DFT results

formula, case, method, remark, d_min(Al–N) [Å], longest Al–N bond length [Å], bond length from surface Al to adsorbate Al [Å]
bare AlN(10-10), "surface Al atom (bonded to 4 N, and to Al of the adsorbate; 1.0 Å below the adsorbate-free surface's top heavy atom) beside reacted AlMe2Cl (split into CH3AlCl (on Al and N) and CH3 (on Al)), coverage 1.08 per nm²", r²SCAN+rVV10, other products may be lower, 1.82, 1.92, 2.50